The (100) face of Mg2Ir2Al (Immm, no. 71) (d_slab = 5.8 Å) was studied in PBEsol, where its density of states within about 0.2 eV of the Fermi level equals 0.836 states/eV per atom.

The (110) face of Heusler GdCu2In (d_slab = 9.3 Å) was studied in PBEsol+SOC, where its density of states within about 0.2 eV of the Fermi level equals 0.810 states/eV per atom, its largest spin moment on one atom equals 6.779 μB and its largest orbital moment on one atom, in size equals 0.193 μB.

Within LDA, NbAu4Ag (P4/mmm, no. 123) is found to have a density of states within about 0.2 eV of the Fermi level of 0.500 states/eV per atom.

Within SG4, the (11-20) face of Ag3Al (R-3m, no. 166) (d_slab = 5.8 Å) (remark: doubtful) is found to have a density of states within about 0.2 eV of the Fermi level of 0.395 states/eV per atom.

Within LDA, the (11-20) face of MgTi2C (R3m, no. 160) (d_slab = 4.6 Å) is found to have a density of states within about 0.2 eV of the Fermi level of 1.042 states/eV per atom.

A (001)-oriented slab of LaPdIn2 (~11 Å thick, outermost In replaced by Cd) was studied in HISS (remark: doubtful), where its density of states within about 0.2 eV of the Fermi level equals 0.547 states/eV per atom.

Within BEEF-vdW, the (110) face of tetragonal GeP (d_slab = 10.0 Å) is found to have a density of states within about 0.2 eV of the Fermi level of 0.350 states/eV per atom.

A sheet of NiPSe3 (R-3) (1 layer) was studied in optB88-vdW (remark: not the ground state), where its density of states within about 0.2 eV of the Fermi level equals 0.422 states/eV per atom, its spin polarisation near the Fermi level equals -14.18 % and its largest spin moment on one atom equals 1.091 μB.

Within optB86b-vdW, the (11-20) surface of NiPtBi2 (P-3m1) (10.7 Å film) is found to have a density of states within about 0.2 eV of the Fermi level of 0.582 states/eV per atom.

Zr4ZnIn (C2/m, no. 12) was studied in PBEsol, where its density of states within about 0.2 eV of the Fermi level equals 0.913 states/eV per atom.

The (11-20) face of MgPt2Zn2Ga2 (R-3m, no. 166) (d_slab = 8.6 Å) was studied in BEEF-vdW, where its density of states within about 0.2 eV of the Fermi level equals 0.368 states/eV per atom.

The (11-20) face of Ti4InGeN2 (P-6m2, no. 187) (d_slab = 4.5 Å) was studied in r²SCAN+SOC, where its density of states within about 0.2 eV of the Fermi level equals 0.669 states/eV per atom.

The (101) surface of La6Sn3O2 (I4/mmm) (4.8 Å film) was studied in r2SCAN, where its density of states within about 0.2 eV of the Fermi level equals 1.035 states/eV per atom.

A (110) film of TaNbVW (about 11 Å thick, with Mo for the outermost Nb) was studied in r2SCAN, where its density of states within about 0.2 eV of the Fermi level equals 1.089 states/eV per atom.

Within LDA, Ti3FeN (Cmcm, no. 63) is found to have a density of states within about 0.2 eV of the Fermi level of 0.770 states/eV per atom.

Within LDA, TiMoN (P4/nmm, no. 129) is found to have a density of states within about 0.2 eV of the Fermi level of 0.623 states/eV per atom.

The (11-20) surface of SmPdP (P63/mmc) (6.2 Å film) was studied in PBEsol, where its density of states within about 0.2 eV of the Fermi level equals 3.082 states/eV per atom, its spin polarisation near the Fermi level equals 79.10 % and its largest spin moment on one atom equals 5.518 μB.

Within HSE06, a (110) film of CaScZnGa (about 7 Å thick) is found to have a density of states within about 0.2 eV of the Fermi level of 0.454 states/eV per atom.

Within HSE06, the (100) face of Nb3MoCN2 (Immm, no. 71) (d_slab = 8.7 Å) is found to have a density of states within about 0.2 eV of the Fermi level of 0.354 states/eV per atom.

Within r²SCAN+rVV10, the (001) face of Co5Ni2 (C2/m, no. 12) (d_slab = 10.8 Å) is found to have a density of states within about 0.2 eV of the Fermi level of 0.829 states/eV per atom, a spin polarisation near the Fermi level of -65.11 % and a largest spin moment on one atom of 2.179 μB.

The (110) face of Au3In3Sn2 (Pmm2, no. 25) (d_slab = 9.5 Å) was studied in EV93, where its density of states within about 0.2 eV of the Fermi level equals 0.378 states/eV per atom.

Within vdW-DF3-opt2, the (110) face of Sc2HfIr3 (P4/mmm, no. 123) (d_slab = 4.4 Å) (remark: doubtful) is found to have a density of states within about 0.2 eV of the Fermi level of 0.615 states/eV per atom.

The (100) face of ThRuSi3 (I4mm, no. 107) (d_slab = 8.4 Å) was studied in PBEsol, where its density of states within about 0.2 eV of the Fermi level equals 0.537 states/eV per atom.

RuIr4 (I4/m, no. 87) was studied in optB88-vdW, where its density of states within about 0.2 eV of the Fermi level equals 0.889 states/eV per atom.